DFT results

We ran HSE06@PBE on Cs2SiF6 in Fm-3m and found that its theoretical VBM–CBM gap is 9.5 eV. We ran TPSS on a sheet of brucite H2MgO2 in P-3m1 (2 layers) and found that its electron affinity χ is 0.9 eV. We ran BLYP on a neutral missing hafnium atom (v$_{Hf}$) in ordered Hf$_{0.5}$Zr$_{0.5}$O$_{2}$ in I4$_{1}$/a (24-atom cell) and found that its net spin magnetisation per cell is 4 Bohr magnetons and its largest local spin magnetic moment μ$_{spin}$ is 0.591 Bohr magnetons. When a neutral native oxygen interstitial (O$_{i}$) in TaNbO$_{5}$ in Pmm2 (28-atom cell, from the pure elements) is calculated with DFT-PBEsol (remark: doubtful: it includes the strain energy of another functional's geometry), the defect formation enthalpy ΔH$_{f}$ is 3.1 eV.